Simulation summary

Crystal & Case & Functional & Remark & Momentum-transport cross section for collisions at 100 eV [Å²] & Momentum-transport cross section for collisions at 300 eV [Å²] & Momentum-transport cross section for collisions at 1000 eV [Å²] & Momentum-transport cross section for collisions at 3000 eV [Å²] \\
\hline
isolated neutral S–S diatomic system & collision treated classically, repulsive wall only, lowest state found, as a function of relative translational energy & scalar-relativistic r2SCAN & not checked against measurements & 3.18 & 1.76 & 0.773 & 0.327 \\